DFT results

rock salt ytterbium(II) sulfide; LAK; lattice parameter along the a axis: 5.633 Å [experiment: a = 5.692 Å]
Th3P4-type La$_{3}$Te$_{4}$, r2SCAN+rVV10 optimized structure; HLE17; computed E$_{g}$: 0.00 eV